{"compound": "W2MoSi6", "space_group": "C222, No. 21", "system": "(001) slab, 6.6 Å film", "method": "DFT (PBEsol)", "electron work function [eV]": 4.40}